r2SCAN+rVV10 run on β-phase Si₃N₄(0001) with surface group densities of 6.0 nm⁻² (NH₂) and 6.0 nm⁻² (NH), reaction N-H* + N-SiH2(NEt2)* → (N)2SiH2* + HNEt2 (later ligand exchange; following N-H* + SiH2(NEt2)2 → N-SiH2(NEt2)* + HNEt2; the grafted Si is bonded to one NH of the surface), 1.50 nm² simulation cell finished: TS bond distance H-N, shorter of the two bonds formed in the reaction = 1.03 Å, TS bond distance H-N, longer of the two bonds formed in the reaction = 1.60 Å, d(Si–N) at the TS (bond formed) = 1.89 Å, R(N-H) in the transition-state geometry, shorter of the two bonds broken = 1.13 Å, transition-state interatomic distance of the N–H bond broken in the reaction, larger of two values = 2.32 Å, TS bond length of the Si–N bond that is cleaved = 1.87 Å